{"compound": "a-InGaZnO (In:Ga:Zn = 3:2:1)", "system": "O atom (bonded to 1 In, 1 Ga and 1 Zn; 2.81 Å from the defect) at an O vacancy holding one H (charge +1; as H on metal; the missing O was bonded to 2 In, 1 Ga and 1 Zn; nearest metals Ga at 1.9 Å, Zn at 2.5 Å, In at 2.7 Å, In at 3.1 Å and In at 3.6 Å)", "method": "r2SCAN", "remark": "not checked against measurements; a learned potential made the glass; without the cell's charged background, about 0.2 eV higher per unit of positive charge; with the core hole its sign may differ", "ΔE_B(O 1s, initial state) with respect to the pristine-film O average [eV]": -0.14, "change in the atom's initial-state O 1s binding energy on introducing the defect [eV]": -0.02}
{"compound": "2H-tungsten diselenide", "system": "missing W atom (VW), 2H phase, at the experimental lattice parameters, q = 0", "method": "r2SCAN", "remark": "such values missed their lab check, which had only other elements; the ground state's spin is unsure", "selenium 3d initial-state chemical shift in binding energy, referenced to the perfect lattice and averaged over the 4 atoms in the lower-valued of 2 distinct sets lying 2.5 Å from the centre of the defect [eV]": -0.54, "initial-state Se 3d core-level binding energy shift relative to the pristine crystal, averaged over 2 atoms at 2.5 Å from the defect center (higher value of 2 inequivalent site types at that distance) [eV]": -0.46, "ΔE_B(W 4f) relative to the perfect crystal (initial state, mean of 6 atoms 3.3 Å from the defect centre) [eV]": 0.21, "ΔE_B(Se 3d) relative to the perfect crystal (initial state, mean of 4 atoms 4.1 Å from the defect centre) [eV]": 0.10}
{"compound": "α-aluminum oxide", "system": "interstitial Cu atom (Cu_i), charge +2, spin 1/2, about Ci symmetry, nucleus: Al with 6 O at 1.81 to 2.07 Å, 2.83 Å from the atom with the most spin, mean of 2 alike", "method": "HSE06", "remark": "the isotropic part lacks core polarization", "smallest-magnitude principal value of the ²⁷Al hyperfine tensor [MHz]": -0.82, "²⁷Al principal hyperfine constant A_ii (middle in magnitude) [MHz]": -2.74, "largest-magnitude principal component of A(²⁷Al) [MHz]": -3.05}
{"compound": "stack of α-In2Se3-type In2S3 (fourfold side down), α-In2Se3-type In2S3 (fourfold side down) and α-In2Se3-type In2S3 (fourfold side up) (bottom to top) in AbBcA BcCaB CbAaC stacking", "system": "stacking listed bottom to top, anions in uppercase", "method": "HSE06-D3(BJ) on r2SCAN+rVV10 geometries", "remark": "not checked against measurements", "dipole potential step (upper vacuum relative to lower vacuum) [mV]": -1698.4, "2D electric polarization along the upward surface normal [pC/m]": -15.038}
{"compound": "(201) surface of antipolar orthorhombic (Pbca) ZrO2", "system": "long axis a, with water at a chemical potential of -1.0 eV from a free molecule's energy at 0 K, lowest termination found", "method": "r2SCAN+rVV10", "remark": "not checked against measurements", "water coverage [H2O per nm²]": 4.0}
{"compound": "clean Si(001)-(2×1) surface", "system": "reaction C2H4(g) → C2H4* (addition to dangling bonds; one C atom bonds to each site) at neighbouring atoms of two dimers in one row (bare Si and bare Si), A = 2.36 nm² per surface cell", "method": "RPBE//r2SCAN+rVV10", "remark": "not checked against measurements; a state with two lone dangling bonds may have a lower, spin-polarized form", "reaction energy from separated reactants to product [eV]": -1.32}
{"compound": "H-terminated Si(001)-(2×1)", "system": "reaction Ge (second layer) + Si (top layer) → Ge (top layer) + Si (second layer) (direct exchange between the top two layers; the two bonded atoms swap places directly, with no adatom or vacancy to help), A = 2.36 nm² per surface cell", "method": "HSE06-D3(BJ)//r2SCAN+rVV10 with a ωB97M-V cluster correction", "remark": "not checked against measurements; a bare dimer is flat rather than buckled in some state", "energy of reaction [eV]": 0.14}
{"compound": "polar orthorhombic HfO2 (space group Pca2_1) with 3.12% of the cations replaced by La and 3.12% by Nb", "system": "zero stress, one Hf30LaNbO64 special quasirandom structure (SQS)", "method": "PBEsol", "average low-frequency dielectric constant at constant strain": 23.5, "static dielectric constant for E ∥ a (long axis), clamped cell": 20.9, "static dielectric constant along b at fixed strain": 26.1, "static relative permittivity ε_r along the polar c-axis at constant strain": 23.5}
{"compound": "decomposition of surface-bound W(cyclo-CCHCHCHCH) to adsorbed W and adsorbed cyclo-CCHCHCHCH on tungsten (110)", "method": "optB88-vdW//rev-vdW-DF2", "remark": "the same calculation in rev-vdW-DF2 missed its lab check; no saddle, and the path may rise further", "E_max(proposed path) − E(adsorbed reactant) [eV]": 0.44}
{"compound": "O-vacancy defect near the interface between SiO2 and Si(111)", "system": "at a depth of 2.5 Å in amorphous SiO2 from interface 2, 2-fold coordinated by Si", "method": "HSE06", "remark": "one site in one model; one charge is only metastable; a lower state of another sort isn't counted; this method missed its lab check", "E_t − E_v (+1/0), Si [eV]": -2.52, "trap depth below the Si conduction band, +1/0 transition [eV]": 3.64, "ε(+1/0) − E_VBM, a-SiO2 [eV]": 1.10, "conduction band minimum of amorphous SiO2 minus the (+1/0) charge transition level [eV]": 6.37}
{"compound": "amorphous InGaZnO4 with 6.9 OH per nm²", "system": "Si atom (in Cl4Si2; bonded to 3 Cl and Si) of the adsorbed product of the step O-H* + O-Si(SiCl3)Cl2* → (O)2Si(SiCl3)Cl* + HCl (earlier: Si2Cl6 binds at O-H and loses Cl as HCl; SiCl3 = trichlorosilyl), coverage 0.86 per nm²", "method": "r2SCAN+rVV10", "remark": "one small patch, and a learned potential made the glass; the surface is metastable, as it has a lower form; the product may have lower forms", "shortest Si-Cl bond distance [Å]": 2.04, "longest Si-Cl bond distance [Å]": 2.06, "Si–Si bond length [Å]": 2.33, "Δz above the uppermost heavy atom of the adsorbate-free surface [Å]": 1.9}
{"compound": "amorphous oxide of In and Zn in the atomic ratio 1:5", "system": "In atom (bonded to 5 O; 3.43 Å from the defect) at an O vacancy holding one H (charge -1; as H on metal; the missing O was bonded to 4 Zn; nearest metals Zn at 1.8 Å, Zn at 1.9 Å, Zn at 2.4 Å, Zn at 2.6 Å and Zn at 3.2 Å)", "method": "r2SCAN", "remark": "such values missed their lab check, which had only other elements; a learned potential made the glass; it may ionize in a larger cell; metals trap two of the electrons, and in HSE06 such forms are almost never as stable as charge +1", "¹¹⁵In C_Q [MHz]": 111, "EFG tensor asymmetry": 0.37}
{"compound": "gallium nitride", "system": "missing N atom (VN), charge 0, spin 1/2, about Cs symmetry, nucleus: Ga with 4 N at 1.94 to 1.95 Å, 5.57 Å from the atom with the most spin, mean of 4 alike", "method": "PBEsol on HSE06 geometries", "site spin magnetisation (Voronoi-cell integration) [electrons]": 0.007}
{"compound": "clean NiSi(010) (Pnma setting, b the shortest axis)", "system": "C atom (bonded to H and 2 C, and to Si of the surface; one of 3 alike) of intact adsorbed benzene, θ = 0.89 nm⁻²", "method": "r2SCAN ΔSCF on r2SCAN+rVV10 geometries", "remark": "not checked against measurements; the thin slab distorts; the surface is metastable, as it has a lower form", "core-level C 1s binding-energy shift (relative to C bonded to H and 2 C in gaseous C6H6, after adding the adsorbate-free surface's work function) [eV]": -1.02, "initial-state part of the C 1s shift (relative to C bonded to H and 2 C in gaseous C6H6, after adding the adsorbate-free surface's work function) [eV]": 1.52, "final-state (screening) part of the C 1s shift (relative to C bonded to H and 2 C in gaseous C6H6, after adding the adsorbate-free surface's work function) [eV]": -2.54}
{"compound": "β-Si3N4(0001) with 6.0 NH2 and 6.0 NH per nm²", "system": "C atom (in C12H30HfN3; bonded to 2 H, N and C; one of 6 alike) of the adsorbed product of the step N-H* + Hf(NEt2)4 → N-Hf(NEt2)3* + HNEt2, coverage 0.67 per nm²", "method": "r2SCAN ΔSCF on r2SCAN+rVV10 geometries", "remark": "its lab check passed, but had no case like this; the product may have lower forms", "E_B(C 1s) (adsorbate-free surface E_vac = 0, calibrated to one experimental line) [eV]": 289.40}
{"compound": "HfO2", "space_group": "Pca21", "system": "C migration by the interstitial mechanism, path: the lowest for long-range travel along one line, charge +4", "method": "r2SCAN", "remark": "not checked against measurements", "migration barrier E_m [eV]": 0.87}
{"compound": "amorphous oxide of Ga and Zn in the atomic ratio 1:1", "system": "O atom (bonded to 1 Ga and 3 Zn; to 1 Ga and 2 Zn without the defect; 3.02 Å from the defect) at an O vacancy (charge 0; the missing O was bonded to 3 Ga; nearest metals Ga at 1.5 Å, Ga at 1.7 Å, Ga at 2.7 Å, Zn at 3.1 Å and Zn at 3.2 Å)", "method": "r2SCAN", "remark": "such values missed their lab check; a learned potential made the glass", "¹⁷O C_Q [MHz]": -2.59, "EFG tensor asymmetry": 0.54}
{"compound": "single Sb atom on free-standing ML h-BN with an B-rich 5-7 tilt grain boundary (B-B bonds, misorientation 21.8°)", "method": "HSE06+rVV10 on r2SCAN+rVV10 geometries", "remark": "the same calculation in r2SCAN+rVV10 missed its lab check", "E_b at the lowest-energy site, relative to the free atom (positive = bound) [eV]": 0.32, "saddle-point energy for permeation relative to the free atom [eV]": 5.96, "energy at the most stable site relative to an adatom on the pristine sheet [eV]": -0.14, "transition-state energy for passing through the sheet, relative to an adatom on the pristine sheet [eV]": 6.14}
{"compound": "gaseous La(SH)", "system": "name: (sulfanyl)lanthanum", "method": "ωB97X-D3(BJ)", "q_Hirshfeld(La) [e]": 0.27, "hydrosulphide ligand charge (Hirshfeld) [e]": -0.27}
{"compound": "Ni-substituting P at the [001] symmetric tilt Σ5 (310) grain boundary in CsCl-type NiAl", "system": "areal solute density 1/0.78 nm⁻²", "method": "RPBE", "remark": "not checked against measurements", "Rice-Wang embrittlement energy per solute atom, signed negative for embrittlers and positive for cohesion enhancers, solute at its lowest-energy site on either fracture surface [eV]": -1.22}
{"compound": "interstitial O at the 52.2° Σ75 asymmetric GB in bcc Mo with (3 -4 0)/(2 -11 10) planes", "system": "position 27 in the MLIP stability order of 142 sites (most stable = 1), coverage of 0.67 solute atoms per nm²", "method": "LAK + Landauer transport", "remark": "the same calculation in r2SCAN missed its lab check on pure metals' clean boundaries; the solute changed the boundary's structure", "ΔRA relative to the clean boundary [fΩ m²]": 0.068, "Sharvin-corrected specific resistance [fΩ m²]": 1.07, "1 − T̄ for electrons incident from the (3 -4 0) grain (T̄ = mean transmission probability) [%]": 55.2, "1 − T̄ for electrons incident from the (2 -11 10) grain (T̄ = mean transmission probability) [%]": 54.4, "Landauer conductance divided by cross-sectional area [×10¹⁵ S/m²]": 0.5136}
{"compound": "pristine C54-TiSi2(001)", "system": "inhibitor layer of aniline (bound by aniline → C6H6N* + H*), A = 1.57 nm² per cell", "method": "rev-vdW-DF2//r2SCAN+rVV10", "remark": "r2SCAN+rVV10 missed its lab check on layers' densities and losses; the full layer is bonded otherwise than a lone molecule; the slab has a lower form", "maximum coverage before sites run out or added molecules gain over 1.0 eV less than the first [molecules per nm²]": 4.5}
{"compound": "Al3Nb", "space_group": "I4/mmm", "system": "randomly placed Nb atoms on Al sites, D022 structure, 6.2 per 100 lattice sites, or 8% of the Al sites", "method": "r2SCAN on PBEsol geometries", "approximate relative contribution of aluminum to the PDOS at E_F [%]": 10, "approximate relative contribution of niobium to the PDOS at E_F [%]": 90}
{"compound": "Sc-substituted polar orthorhombic ZrO2 with Sc on 6.25% of cation sites and 1.56% of the O sites vacant to compensate it", "system": "on a (111) polar-phase template at +1% epitaxial strain, in its own energetically favored orientation, one Zr30Sc2O63 quasirandom configuration", "method": "PBEsol", "remark": "not checked against measurements", "calculated VBM–CBM gap (counting any defect levels) [eV]": 3.4}
{"compound": "a-InGaZnO (In:Ga:Zn = 1:2:1)", "system": "O atom (neighbours Ga at 1.85 Å (which has 4 O), Ga at 1.86 Å (5 O), In at 2.23 Å (6 O)), quenched sample no. 1, free of defects", "method": "LAK ΔSCF on r2SCAN geometries", "remark": "not checked against measurements; a learned potential made the glass", "O 1s BE shift vs. mean O BE of the defect-free film [eV]": -0.22}
{"compound": "V-doped 2H-WS2 (P63/mmc, 12.5% of W sites substituted, 2.3×10²¹ cm⁻³)", "system": "bulk layered material, ordered neutral dopants, lattice constants fixed at pristine r2SCAN+rVV10 values, SOC neglected", "method": "TASK on r2SCAN+rVV10 geometries", "remark": "not checked against measurements", "mean energy of the second-lowest majority-spin V d level in the valence band (above the valence band edge) [eV]": -0.630, "bottom of the second-lowest majority-spin V d level in the valence band (above the valence band edge) [eV]": -0.800, "top of the second-lowest majority-spin V d level in the valence band (above the valence band edge) [eV]": -0.050, "filling of the second-lowest majority-spin V d level in the valence band [%]": 56, "share on V of the second-lowest majority-spin V d level in the valence band [%]": 32}
{"compound": "low-cristobalite SiO2(101) (single-silanol coverage: 4.9 nm⁻²)", "system": "band of the O-H stretch of OH bonded to Hf and Zr (one mode per cell) at the reacting site after the step Hf-O-H* + ZrCl4 → Hf-O-ZrCl3* + HCl (earlier: HfCl4 binds at O-H and loses Cl as HCl, then H2O replaces the grafted group's Cl with OH, releasing HCl (three times)), in-plane cell area of 1.6 nm²", "method": "r2SCAN+rVV10", "remark": "the product may have lower forms", "average length of the stretching bonds [Å]": 0.963, "bond-projected interatomic force constant in Cartesian coordinates [eV/Å²]": 49.4}
{"compound": "reaction cyclo[CH2CH2CHCHCH]* → CpH* + H* on Ru/Si-terminated CsCl-type RuSi(110)", "method": "rev-vdW-DF2", "carbon-hydrogen distance in the activated complex (bond being broken) [Å]": 1.67, "magnitude of the imaginary vibrational wavenumber at the saddle point, slab kept rigid [cm-1]": 414, "net adsorbate charge at the transition state from Bader analysis [e]": -0.08, "ZPE correction to E_a,fwd [eV]": -0.17}
{"compound": "OH-containing amorphous SiO2 (OH/Si molar ratio 1/6, cell composition Si36O75H6)", "system": "one H2 molecule, closest guest–host pair H···O at 2.40 Å, in one cell's bottleneck, bounded by a ring of 12 Si plus 12 O and centred 2.43 Å from the nearest atom of the glass without the guest", "method": "r2SCAN+rVV10", "remark": "the glass is a bond-switching model", "jump length across the barrier [Å]": 4.7, "largest shift in position of a glass atom from before to after the hop [Å]": 0.1, "energy barrier for that single jump from its higher-energy side at coarser settings [eV]": 0.10, "hopping barrier for that one jump from its deeper minimum, using coarser settings [eV]": 0.18}
{"compound": "an SnS-type monolayer of SnS", "system": "at +1% biaxial strain, in a form with the cell's two metals shifted opposite ways, on the polar form's lattice", "method": "r2SCAN", "remark": "not checked against measurements", "total energy with respect to the polar structure [meV per 4-atom cell]": 104.14}
{"compound": "bare Cu(111)", "system": "ordered monolayer of the carboxylic acid C13H10O2 (R-COOH → RCOO* + ½ H2, R = biphenyl-4-yl), 3.64 molecules per nm², 1 per cell", "method": "optB88-vdW on rev-vdW-DF2 geometries", "remark": "not checked against measurements", "ΔE_rxn per molecule (vs uncoated surface + gas, negative if favourable) [eV]": -1.54}
{"compound": "the reaction CF2O* → CFO* + F* on Ir(111)", "method": "rev-vdW-DF2", "remark": "not checked against measurements", "ΔE_rxn (species adsorbed separately) [eV]": -0.56}